Ca2Cu3O4Br2 (I4/mmm)
functional: r²SCAN
theoretical direct band gap: 1.40 eV

sodium protactinium oxide (Na4PaO5) (I4/m)
functional: r²SCAN
net spin magnetisation including spin-orbit coupling: 0.95 μB per formula unit